Calculated properties

crystal	symmetry	theory	remark	min. optical phonon freq. at Γ (imag. as negative) [cm-1]
Al3GaSb4	Amm2, orthorhombic	PET-MAD-S 1.6 (machine-learned potential)	-	42.31
MnCdIn2Cl6	R3, rhombohedral	MACE-MPA-0 (machine-learned potential)	doubtful: it relaxed to a cell whose proportions differ from the given one's by over 8%	35.81